With WC, we obtain for a sheet of Ga6Se3Te2S a computed widest gap in the density of states around EF of 2.061 eV and a computed E_gap (HOMO-LUMO) of 2.061 eV.